DFT results

| Compound | Theory | Remark | Result |
|---|---|---|---|
| Te54Ge27As19 glass | r2SCAN with HSE06's shift | a learned potential made the glass; this method failed a lab check: Tauc gap, between like materials | computed Tauc gap 0.596 eV |
| ZrO2–Y2O3–TiO2 glass (65.9 mol% ZrO2, 11.7 mol% Y2O3, 22.3 mol% TiO2) | r2SCAN with HSE06's shift | a learned potential made the glass | computed Tauc gap 4.45 eV; refractive index at 633 nm 2.189 |
| SiO2–P2O5–MgO glass (76.1 mol% SiO2, 8.7 mol% P2O5, 15.2 mol% MgO) | r2SCAN with HSE06's shift | a learned potential made the glass | computed Tauc gap 7.18 eV; refractive index at 633 nm 1.497 |
| Hf0.35Zr0.29Al0.2Si0.16O1.16N0.5 glass | r2SCAN with HSE06's shift | a learned potential made the glass | computed Tauc gap 3.76 eV; refractive index at 633 nm 2.168 |
| SiO2-B2O3 glass (molar ratio 93:7) | r2SCAN with HSE06's shift | a learned potential made the glass | computed Tauc gap 8.22 eV; refractive index at 633 nm 1.461 |
| Ta2O5-Nb2O5 glass (molar ratio 86:14) | r2SCAN with HSE06's shift | a learned potential made the glass | computed Tauc gap 4.55 eV; refractive index at 633 nm 2.148 |
| As10Ge30Te60 glass | r2SCAN with HSE06's shift | a learned potential made the glass; this method failed a lab check: Tauc gap, between like materials | computed Tauc gap 0.578 eV |
| Si0.66Ca0.34O0.53N0.76 glass | r2SCAN with HSE06's shift | a learned potential made the glass | computed Tauc gap 4.77 eV; refractive index at 633 nm 1.878 |
| Te50As35Ge15 glass | r2SCAN with HSE06's shift | a learned potential made the glass; this method failed a lab check: Tauc gap, between like materials | computed Tauc gap 0.687 eV |
| Al2O3–Ta2O5–HfO2 glass (42.4 mol% Al2O3, 27.1 mol% Ta2O5, 30.5 mol% HfO2) | r2SCAN with HSE06's shift | a learned potential made the glass | computed Tauc gap 5.00 eV; refractive index at 633 nm 1.919 |
| Al2O3–MgO–Ta2O5 glass (44 mol% Al2O3, 50.7 mol% MgO, 5.2 mol% Ta2O5) | r2SCAN with HSE06's shift | a learned potential made the glass | computed Tauc gap 5.45 eV; refractive index at 633 nm 1.711 |
| Al0.56Mg0.35B0.09O1.17N0.1 glass | r2SCAN with HSE06's shift | a learned potential made the glass | computed Tauc gap 4.84 eV; refractive index at 633 nm 1.681 |
| Al2O3–Lu2O3–ZrO2 glass (48.1 mol% Al2O3, 37 mol% Lu2O3, 14.8 mol% ZrO2) | r2SCAN with HSE06's shift | a learned potential made the glass | computed Tauc gap 5.48 eV; refractive index at 633 nm 1.845 |
| Si38Te32Ge30 glass | r2SCAN with HSE06's shift | a learned potential made the glass; this method failed a lab check: Tauc gap, between like materials | computed Tauc gap 0.664 eV |
| As33Se31Te24Ga12 glass | r2SCAN with HSE06's shift | a learned potential made the glass; this method failed a lab check: Tauc gap, between like materials | computed Tauc gap 0.868 eV |
| Se40Ge27S20Sn13 glass | r2SCAN with HSE06's shift | a learned potential made the glass; this method failed a lab check: Tauc gap, between like materials | computed Tauc gap 1.49 eV |
| SiO2-Al2O3-MgO glass (molar ratio 88.4:5.3:6.3) | r2SCAN with HSE06's shift | a learned potential made the glass | computed Tauc gap 7.16 eV; refractive index at 633 nm 1.480 |
| HfO2–Lu2O3–Al2O3–SiO2 glass (46.4 mol% HfO2, 19.2 mol% Lu2O3, 13.2 mol% Al2O3, 21.2 mol% SiO2) | r2SCAN with HSE06's shift | a learned potential made the glass | computed Tauc gap 5.76 eV; refractive index at 633 nm 1.890 |
| Al2O3-Y2O3 glass (molar ratio 61:39) | r2SCAN with HSE06's shift | a learned potential made the glass | computed Tauc gap 5.76 eV; refractive index at 633 nm 1.807 |
| amorphous Sb30Ga23Te47 | r2SCAN with HSE06's shift | a learned potential made the glass; this method failed a lab check: Tauc gap, between like materials | computed Tauc gap 0.523 eV |
| amorphous La–Y–Sr–O–N (23.3 at.% La, 15.5 at.% Y, 4.3 at.% Sr, 45.5 at.% O and 11.4 at.% N) | r2SCAN with HSE06's shift | a learned potential made the glass | computed Tauc gap 3.29 eV; refractive index at 633 nm 2.190 |
| TiO2–Al2O3–GeO2 glass (68.6 mol% TiO2, 14.3 mol% Al2O3, 17.1 mol% GeO2) | r2SCAN with HSE06's shift | a learned potential made the glass | computed Tauc gap 4.10 eV; refractive index at 633 nm 2.156 |
| Al2O3–Ta2O5–La2O3 glass (47 mol% Al2O3, 33 mol% Ta2O5, 20 mol% La2O3) | r2SCAN with HSE06's shift | a learned potential made the glass | computed Tauc gap 5.19 eV; refractive index at 633 nm 1.902 |
| amorphous Hf50Pb50 oxide | r2SCAN with HSE06's shift | a learned potential made the glass | computed Tauc gap 3.16 eV; refractive index at 633 nm 2.277 |
| amorphous Hf54Al46 oxide | r2SCAN with HSE06's shift | a learned potential made the glass | computed Tauc gap 5.74 eV; refractive index at 633 nm 1.915 |
| In2O3-WO3-Ga2O3 glass (molar ratio 65.8:29.1:5.1) | r2SCAN with HSE06's shift | a learned potential made the glass | computed Tauc gap 3.11 eV; refractive index at 633 nm 2.108 |
| SiO2–P2O5–Y2O3 glass (83 mol% SiO2, 10.5 mol% P2O5, 6.4 mol% Y2O3) | r2SCAN with HSE06's shift | a learned potential made the glass | computed Tauc gap 7.09 eV; refractive index at 633 nm 1.537 |
| amorphous Y73Hf14Ta13 oxide | r2SCAN with HSE06's shift | a learned potential made the glass | computed Tauc gap 5.25 eV; refractive index at 633 nm 2.009 |
| HfO2–Al2O3–Nb2O5 glass (78.8 mol% HfO2, 12.7 mol% Al2O3, 8.5 mol% Nb2O5) | r2SCAN with HSE06's shift | a learned potential made the glass | computed Tauc gap 4.48 eV; refractive index at 633 nm 2.054 |
| Se49As21Ge21S9 glass | r2SCAN with HSE06's shift | a learned potential made the glass; this method failed a lab check: Tauc gap, between like materials | computed Tauc gap 1.68 eV |
| Si0.93Zr0.07O0.36N1.09 glass | r2SCAN with HSE06's shift | a learned potential made the glass | computed Tauc gap 3.72 eV; refractive index at 633 nm 1.989 |
| HfO2–Al2O3–TiO2 glass (52.8 mol% HfO2, 22.7 mol% Al2O3, 24.5 mol% TiO2) | r2SCAN with HSE06's shift | a learned potential made the glass | computed Tauc gap 4.36 eV; refractive index at 633 nm 2.018 |